Compound, Symmetry, System, Method, Remark, Result
Ni3Al (trinickel aluminide), Pm-3m, "one N atom captured by the Ni monovacancy, N in 5-fold Ni coordination", r2SCAN, "run without spin, though r2SCAN would give the crystal moments; rough, from a coarse k-mesh", relaxation volume ΔV_rel 4.0 Å^3
(110) face of germanium capped with chlorine atoms, -, "neutral In atom on Ge's site, periodic surface cell, 1.36 nm²", rev-vdW-DF2//r2SCAN+rVV10, r2SCAN+rVV10 missed its lab check; includes the strain of a crowded layer, "E(top layer) − E(layer 6) -0.45 eV; E_seg(6→2), negative = favourable -0.13 eV; 6th-to-3rd-layer segregation energy, negative when segregation is favoured -0.07 eV; E_seg(6→4), negative = favourable -0.06 eV; segregation energy from layer 6 to the outermost layer, with the receiving site's Cl lost to the gas phase as ½ Cl2 (negative values favour segregation) 0.73 eV"
antipolar Pbca phase of ZrO2 with Sc substituted on 12.5% of the cation sites and 3.12% of the O sites vacant for charge compensation, -, "Zr28Sc4O62 SQS supercell, one configuration, matched to the polar phase's (111) plane at 0% biaxial strain, own lowest-energy orientation", HSE06 on r2SCAN+rVV10 geometries, not checked against measurements, calculated band gap (counting any defect levels) 5.25 eV
cubic BAs, F-43m, interstitial Pt, DD-RSH-CAM, "a lower state may be missing; spin-orbit coupling matters here, and is left out; less sure for a partly filled d or f shell; this method missed its lab check", ε(+1/0) − Ev 0.26 eV; Ec − ε(+1/0) 1.53 eV
gaseous SnCl2(NMe3), -, name: dichloro(trimethylamine)tin, G0W0@ωB97X-D3(BJ)//ωB97X-D3(BJ), not checked against measurements, "binding energy of the occupied level numbered 8 from the HOMO, degenerate sets counted once 14.0 eV; binding energy of the occupied level numbered 9 from the HOMO, degenerate sets counted once 14.3 eV; binding energy of the occupied level numbered 10 from the HOMO, degenerate sets counted once 14.8 eV; binding energy of the occupied level numbered 11 from the HOMO, degenerate sets counted once 15.2 eV; binding energy of the occupied level numbered 12 from the HOMO, degenerate sets counted once 17.1 eV; binding energy of the occupied level numbered 13 from the HOMO, degenerate sets counted once 17.7 eV"
wurtzite AlN with O on 6.25% of the anion sites and compensating vacancies on 2.08% of the cation sites, -, "(0001) film at 0% biaxial strain, Al47N45O3 cell, uniform polarization reversal through the layered hexagonal structure", HSE06 on r2SCAN+rVV10 geometries, -, calculated band gap (at the transition state) 5.02 eV
vacuum-separated ZrO2 (-111) slab containing 6 cation layers and constructed from the monoclinic structure (space group P21/c), -, "Zr-site Zn doping in the second metal layer, 1 Zn and 1 vacant O site per 44 Å² of film, uncapped", one-shot HSE06 on r2SCAN+rVV10 orbitals and geometries, the same calculation in r2SCAN+rVV10 missed its lab check, "segregation energy relative to the film centre, negative if favourable -0.459 eV per Zn"
non-crystalline Ga-Zn oxide of metal composition Ga:Zn = 1:1, -, "O atom (bonded to 2 Ga and 1 Zn; 2.49 Å from the defect) at interstitial H (charge -1; as H on metal; nearest metals Zn at 1.6 Å, Ga at 2.1 Å, Ga at 2.4 Å, Zn at 3.0 Å and Zn at 3.1 Å)", r2SCAN, "not checked against measurements; a learned potential made the glass; usually not the lowest form at this charge; without the cell's charged background, about 0.2 eV higher per unit of positive charge; with the core hole its sign may differ", initial-state O 1s core-level binding energy shift relative to the O average in the defect-free film 0.00 eV; initial-state oxygen 1s core-electron binding energy minus that of the same atom without the defect -0.11 eV